Formula	Symmetry	System	Functional	Remark	Result
lutetium tellurate	P4<sub>2</sub>/mnm	-	Boltzmann equation in r2SCAN	-	mode-averaged phonon linewidth normalized by frequency at room temperature with the r2SCAN meta-GGA 1.3 %; average κ<sub>L</sub> at room temperature (BTE, r2SCAN) 14.07 W m-1 K-1
AgSc<sub>3</sub>O	Imma	temperature: 300	Boltzmann equation in r2SCAN	-	mode-averaged phonon linewidth normalized by frequency at room temperature with the r2SCAN meta-GGA 1.1 %; r2SCAN coherence fraction κ<sub>C</sub>/(κ<sub>P</sub> + κ<sub>C</sub>) at room temperature 3.22 %
Al<sub>6</sub>Cd<sub>4</sub>O<sub>12</sub>Te	I-43m	-	Boltzmann equation in r2SCAN	-	mode-averaged phonon linewidth normalized by frequency at room temperature with the r2SCAN meta-GGA 1.3 %
Gd<sub>2</sub>CaTe<sub>4</sub>	I-42d	temperature: 300	Boltzmann equation in r2SCAN	-	mode-averaged phonon linewidth normalized by frequency at room temperature with the r2SCAN meta-GGA 6.4 %; r2SCAN coherence fraction κ<sub>C</sub>/(κ<sub>P</sub> + κ<sub>C</sub>) at room temperature 45.05 %
TcCu<sub>2</sub>Br<sub>6</sub>	P2<sub>1</sub>/c	temperature: 300	Boltzmann equation in r2SCAN	-	mode-averaged phonon linewidth normalized by frequency at room temperature with the r2SCAN meta-GGA 5.6 %; r2SCAN coherence fraction κ<sub>C</sub>/(κ<sub>P</sub> + κ<sub>C</sub>) at room temperature 14.69 %
CeV2O5	Pbam	temperature: 300	Boltzmann equation in r2SCAN	-	mode-averaged phonon linewidth normalized by frequency at room temperature with the r2SCAN meta-GGA 1.8 %; coherence fraction κ<sub>C</sub>/(κ<sub>P</sub> + κ<sub>C</sub>) at room temperature from r2SCAN BTE calculations 9.69 %
Ag<sub>2</sub>Ba<sub>2</sub>Te<sub>3</sub>	C2/m	-	Boltzmann equation in r2SCAN	-	mode-averaged phonon linewidth normalized by frequency at room temperature with the r2SCAN meta-GGA 9.8 %
ZrCuSiAs-type LaMnAsO	P4/nmm	-	Boltzmann equation in r2SCAN	-	mode-averaged phonon linewidth normalized by frequency at room temperature with the r2SCAN meta-GGA 1.1 %
tin ditelluride	P-3m1	-	Boltzmann equation in r2SCAN+rVV10	relaxed again to a c axis 6% shorter than its try's	mode-averaged phonon linewidth normalized by frequency at room temperature with the r2SCAN meta-GGA 3.1 %
Hg<sub>2</sub>PbO<sub>4</sub>	Pbam	temperature: 300	Boltzmann equation in r2SCAN	-	mode-averaged phonon linewidth normalized by frequency at room temperature with the r2SCAN meta-GGA 5.5 %; coherence fraction κ<sub>C</sub>/(κ<sub>P</sub> + κ<sub>C</sub>) at room temperature from r2SCAN BTE calculations 19.60 %
Sc3AsTe3	P21/m	temperature: 300	Boltzmann equation in r2SCAN	-	mode-averaged phonon linewidth normalized by frequency at room temperature with the r2SCAN meta-GGA 1.3 %; coherence fraction κ<sub>C</sub>/(κ<sub>P</sub> + κ<sub>C</sub>) at room temperature from r2SCAN BTE calculations 3.73 %
cesium ruthenate	Pnma	-	Boltzmann equation in r2SCAN	-	mode-averaged phonon linewidth normalized by frequency at room temperature with the r2SCAN meta-GGA 46.9 %
LiGeTe2	P-1	-	Boltzmann equation in r2SCAN	-	mode-averaged phonon linewidth normalized by frequency at room temperature with the r2SCAN meta-GGA 18.2 %
lanthanum copper oxysulfide	P4/nmm	-	Boltzmann equation in r2SCAN	-	mode-averaged phonon linewidth normalized by frequency at room temperature with the r2SCAN meta-GGA 13.1 %
SnCu<sub>2</sub>Se<sub>2</sub>S	Cc	temperature: 300	Boltzmann equation in r2SCAN	-	mode-averaged phonon linewidth normalized by frequency at room temperature with the r2SCAN meta-GGA 3.7 %; coherence fraction κ<sub>C</sub>/(κ<sub>P</sub> + κ<sub>C</sub>) at room temperature from r2SCAN BTE calculations 2.44 %
RhLiS<sub>2</sub>	R-3m	temperature: 300	Boltzmann equation in r2SCAN	-	mode-averaged phonon linewidth normalized by frequency at room temperature with the r2SCAN meta-GGA 12.7 %
HfAg<sub>2</sub>Tl<sub>2</sub>Te<sub>4</sub>	C2/m	temperature: 300	Boltzmann equation in r2SCAN	-	mode-averaged phonon linewidth normalized by frequency at room temperature with the r2SCAN meta-GGA 12.2 %